Calculated properties

r²SCAN, with independent particles gives Zr3Te [I-4] an optical constant k of the film at 365 nm of 2.39 and an index of refraction of the film at 365 nm of 2.31.
r²SCAN with the gap of HSE06, with independent particles predicts that Ca3Zr2O7 [Cmcm] has an optical constant k of the film at 365 nm of 0.00 and an index of refraction of the film at 365 nm of 2.04.
r²SCAN, with independent particles gives YSc2O4 [Cmcm] an optical constant k of the film at 365 nm of 0.10 and an index of refraction of the film at 365 nm of 1.71.
r²SCAN, with independent particles gives Y3HfN4 [Cmmm] an optical constant k of the film at 365 nm of 0.91 and an index of refraction of the film at 365 nm of 2.64.
r²SCAN, with independent particles gives Nb2OsB2 [P4/mnc] an optical constant k of the film at 365 nm of 2.87 and an index of refraction of the film at 365 nm of 3.45.
r²SCAN, with independent particles predicts that germanium ditelluride (GeTe2) [P-3m1] has an optical constant k of the film at 365 nm of 3.11 and an index of refraction of the film at 365 nm of 1.08.
r²SCAN with the gap of HSE06, with independent particles gives LiNb2O5 [Cc] an optical constant k of the film at 365 nm of 0.04 and an index of refraction of the film at 365 nm of 1.86.
r²SCAN, with independent particles predicts that In4C3 [R-3m] has an optical constant k of the film at 365 nm of 2.38 and an index of refraction of the film at 365 nm of 3.38.